First-principles data

[r2SCAN+rVV10] H₂O adsorbed on bare α-quartz SiO₂(0001) with siloxane-bridge termination, non-dissociative adsorption, θ = 0.70 nm⁻²: surface preparation energy (distortion to the adsorption geometry) = 0.01 eV, deformation energy of the adsorbate = 0.00 eV, interaction energy of adsorbate and substrate frozen in their adsorbed geometries = -0.21 eV, nonlocal dispersion component of E_ads = -0.07 eV, ΔE_ZPE on adsorption = 0.04 eV, highest harmonic vibrational frequency of the adsorbate = 3894 cm-1